amorphous Si3N4 surface with 4.3 NH2 nm⁻² and 4.3 NH nm⁻², reaction Hthd → thd* + H* (by O-H scission, opening one of the surface's Si-N bonds; Hthd = 2,2,6,6-tetramethyl-3,5-heptanedione (enol)), 2.33 nm² surface unit cell
functional: HSE06-D3(BJ)//r2SCAN+rVV10
remark: not checked against measurements; its edge-sharing tetrahedra may be unusually reactive; one patch of a glass that a learned potential made; the slab has a lower form
reaction energy (from the separated reactants to the adsorbed products): -0.56 eV